SnO₂ (amorphous), reaction Sn-O + HBr → Sn-Br + H-O of one molecule with one Sn-O bond, in the product state for one representative 2.05 Å Sn–O bond, attacked Sn initially coordinated by 6 O, leaving O by 3 Sn at 102° and 130° to that bond; r²SCAN+rVV10 (remark: a learned potential made the glass; other bonds change too); QTAIM charge of the attacked Sn center 2.48 e; QTAIM charge of the leaving O atom -1.33 e; Bader charge on the Br atom of the molecule -0.54 e; Bader charge on the transferred H atom 0.65 e